Simulation summary

Compound  Case  Method  Remark  Result
amorphous SiO2  one Ar atom  transition-state theory on r2SCAN on r2SCAN+rVV10 geometries  not checked against measurements; a learned potential made the glass; uncertain by an order of magnitude or more  log10 of the permeability in mol/(m s Pa) (dilute gas, 25 °C, median over 5 cells) -37.9; log10 of the permeability in mol/(m s Pa) (dilute gas, 200 °C, median over 5 cells) -29.1; log10 of the permeability in mol/(m s Pa) (dilute gas, 400 °C, median over 5 cells) -24.6; log10 of the permeability in mol/(m s Pa) (dilute gas, 900 °C, median over 5 cells) -20.1
H-containing amorphous SiBCN (8 at.% H, simulated as Si28B24N54C8H10)  one Ar atom  transition-state theory on r2SCAN on r2SCAN+rVV10 geometries  not checked against measurements; the glass is a bond-switching model; uncertain by an order of magnitude or more; a real film may be far more permeable  log10 of the permeability in mol/(m s Pa) (dilute gas, 200 °C, median over 5 cells) -33.2; log10 of the permeability in mol/(m s Pa) (dilute gas, 400 °C, median over 5 cells) -27.5
amorphous SiO2 with one OH group to six Si (modelled as Si36O75H6)  one Ne atom  transition-state theory on r2SCAN+rVV10  not checked against measurements; the glass is a bond-switching model; uncertain by an order of magnitude or more; a real film may be far more permeable; in some cells the top is approximate, as no saddle converged  log10 of the permeability in mol/(m s Pa) (dilute gas, 25 °C, median over 5 cells) -19.0; log10 of the permeability in mol/(m s Pa) (dilute gas, 200 °C, median over 5 cells) -17.1; log10 of the permeability in mol/(m s Pa) (dilute gas, 400 °C, median over 5 cells) -16.1
organosilicate glass (SiCOH) with CH3/Si = 1/3 (Si30C10O55H30 model)  one H2 molecule  transition-state theory on rev-vdW-DF2 on r2SCAN+rVV10 geometries  not checked against measurements; the glass is a bond-switching model; uncertain by an order of magnitude or more; a real film may be far more permeable; in some cells the gas only turns or shifts at the saddle, or the top is approximate, as no saddle converged  log10 of the permeability in mol/(m s Pa) (dilute gas, 25 °C, median over 5 cells) -16.4; log10 of the permeability in mol/(m s Pa) (dilute gas, 200 °C, median over 5 cells) -15.0; log10 of the permeability in mol/(m s Pa) (dilute gas, 400 °C, median over 5 cells) -14.3
amorphous hydrogenated silicon carbonitride (a-SiCN:H) containing 39 at.% hydrogen (Si36N22C28H54 model)  one HCl molecule, bottleneck site of one cell, centred 1.73 Å from the nearest atom of the original gas-free glass, encircled by 13 Si, 10 C and 3 N ring atoms, nearest contact hydrogen to hydrogen at 1.98 Å  transition-state theory on r2SCAN+rVV10  not checked against measurements; the glass is a bond-switching model; for the intact gas, which may also react with the glass; uncertain by an order of magnitude or more; a real film may be far more permeable  log10 of the permeability in mol/(m s Pa) (that cell's, dilute gas, 200 °C) -22.9; log10 of the permeability in mol/(m s Pa) (that cell's, dilute gas, 400 °C) -20.5
amorphous carbon hydrogenated to 36 at.% H (model composition C96H54)  one NO molecule, bottleneck of one simulation box, all-C ring of size 26, nearest atom of the unperturbed glass 1.38 Å from the center, minimum guest–host separation r(N···H) = 1.56 Å  transition-state theory on r2SCAN+rVV10  not checked against measurements; the glass is a bond-switching model; the search can miss sites where the gas takes an electron or reacts; may hold only below about 10^5 Pa; the barrier is only a lower bound for its path; uncertain by an order of magnitude or more; a real film may be far more permeable  log10 of the permeability in mol/(m s Pa) (that cell's, dilute gas, 25 °C) -42.0
organosilica glass (SiCOH) with Si:CH3 = 3:2 (model composition Si27C18O45H54)  one CO2 molecule  transition-state theory on rev-vdW-DF2 on r2SCAN+rVV10 geometries  not checked against measurements; the glass is a bond-switching model; uncertain by an order of magnitude or more; a real film may be far more permeable; in some cells one of the path's saddles is unconfirmed, so the barrier may be too low, or a lower path may be missing, or what the saddle joins is unconfirmed, or the top is approximate, as no saddle converged  log10 of the permeability in mol/(m s Pa) (dilute gas, 25 °C, median over 5 cells) -17.8; log10 of the permeability in mol/(m s Pa) (dilute gas, 200 °C, median over 5 cells) -16.8; log10 of the permeability in mol/(m s Pa) (dilute gas, 400 °C, median over 5 cells) -16.2
amorphous silicon oxycarbide with 9% C and no H (modelled as Si42C10O64)  one CH4 molecule, at one cell's bottleneck, in a ring of 9 Si and 9 O atoms, centred 2.44 Å from the nearest atom of the undisturbed glass, closest contact H to O 2.21 Å  transition-state theory on r2SCAN+rVV10  not checked against measurements; the glass is a bond-switching model; may hold only below about 10^5 Pa; uncertain by an order of magnitude or more; a real film may be far more permeable  log10 of the permeability in mol/(m s Pa) (that cell's, dilute gas, 25 °C) -27.4
organosilicate glass (SiCOH) with one methyl group to each Si (modelled as Si22C22O33H66)  one CO molecule, at one cell's bottleneck, centred 1.5 Å from the nearest atom of the undisturbed glass, closest contact O to H 2.38 Å  transition-state theory on r2SCAN+rVV10  not checked against measurements; the glass is a bond-switching model; uncertain by an order of magnitude or more; a real film may be far more permeable  log10 of the permeability in mol/(m s Pa) (that cell's, dilute gas, 25 °C) -22.5; log10 of the permeability in mol/(m s Pa) (that cell's, dilute gas, 200 °C) -19.7; log10 of the permeability in mol/(m s Pa) (that cell's, dilute gas, 400 °C) -18.2
H-containing amorphous SiOCN (11 at.% H, simulated as Si40O40N18C10H14)  one HCl molecule  transition-state theory on PBE0-D3(BJ) on r2SCAN+rVV10 geometries  not checked against measurements; the glass is a bond-switching model; for the intact gas, which may also react with the glass; uncertain by an order of magnitude or more; a real film may be far more permeable  log10 of the permeability in mol/(m s Pa) (dilute gas, 200 °C, median over 5 cells) -26.3; log10 of the permeability in mol/(m s Pa) (dilute gas, 400 °C, median over 5 cells) -23.0
Si32P4O74 model of phosphosilicate glass with one phosphorus atom per eight silicon atoms  one Ne atom  transition-state theory on rev-vdW-DF2 on r2SCAN+rVV10 geometries  not checked against measurements; the glass is a bond-switching model; uncertain by an order of magnitude or more; a real film may be far more permeable; in some cells the top is approximate, as no saddle converged  log10 of the permeability in mol/(m s Pa) (dilute gas, 25 °C, median over 5 cells) -21.6; log10 of the permeability in mol/(m s Pa) (dilute gas, 200 °C, median over 5 cells) -18.7; log10 of the permeability in mol/(m s Pa) (dilute gas, 400 °C, median over 5 cells) -17.2; log10 of the permeability in mol/(m s Pa) (dilute gas, 900 °C, median over 5 cells) -15.7
Si4O5N2 glass  one HF molecule, diffusion bottleneck of a single cell, in an Si6N1O5 ring, centered 2.11 Å from the closest atom of the guest-free glass, closest contact d(H–O) = 1.55 Å  transition-state theory on r2SCAN+rVV10  not checked against measurements; a learned potential made the glass; may hold only below about 10^3 Pa; for the intact gas, which may also react with the glass; uncertain by an order of magnitude or more; a real film may be far more permeable  log10 of the permeability in mol/(m s Pa) (that cell's, dilute gas, 25 °C) -23.5